Simulation summary

When monoclinic HfZr₂NbSe₈ (P2/m) is calculated with rev-vdW-DF2, the average volume per atom is 24.0 A^3/atom. We ran r2SCAN-L on rhombohedral Zr₃TiS₈ (R3̄m) (under an applied pressure of 1 GPa) and found that its calculated smallest direct gap is 0.685 eV. When orthorhombic Ru₂TaVO₈ (Imm2) (biaxial ε∥ = +2.4%, (010) plane) is calculated with r2SCAN+SOC, the electronic density of states near the Fermi level (within about 0.4 eV) is 0.428 states/eV per atom. When tetragonal V₇Ir (I4/mmm) is calculated with HSE06 (remark: without LO-TO splitting), the highest optical phonon frequency at Γ is 332 cm⁻¹. We ran GLLB-SC on chalcopyrite CuAlTe₂ (-2.25% [001] uniaxial strain, lateral dimensions fixed) and found that its CBM effective mass is 0.21 m0. When rhombohedral Cd₆Co (R3̄) is calculated with HSE12s (remark: doubtful; without LO-TO splitting), the highest optical phonon frequency at Γ is 124 cm⁻¹. We ran HSE06 on trigonal Ir₃RhCo₆ (P3m1) (remark: doubtful: the cell isn't fully relaxed) and found that its electronic density of states near the Fermi level (within about 0.2 eV) is 0.400 states/eV per atom, its electron spin polarization in an energy window around EF is -13.35 % and its highest spin moment of any atom is 2.314 Bohr magnetons. When tetragonal SmB₅C (P4mm) is calculated with SevenNet-l3i5 (machine-learned potential), the lowest q = 0 optical phonon frequency ν_opt (minus sign if imaginary) is 111.6 cm⁻¹. When hexagonal SrGa₂ (P6/mmm) is calculated with r2SCAN, the Debye temperature from elastic constants is 308.2 K. When zinc-blende SiGe (F-43m) is calculated with HSE06, the lattice parameter a is 5.547 angstrom, the density ρ is 3.920 g cm⁻³, the nearest-neighbor distance averaged over all atoms is 2.402 angstrom, the minimum first-shell distance around Ge is 2.402 angstrom and the maximum first-shell bond length around germanium is 2.402 angstrom. When monoclinic Pb₂Sn₃HgTe₆ (C2/m) is calculated with r2SCAN, the calculated bandgap energy is 0.00 eV. We ran HSE06@PBE on monoclinic HfZrSn₂S₈ (C2/m) (+2.4% equibiaxial strain in (001), other strain components zero) and found that its calculated bandgap energy is 1.02 eV.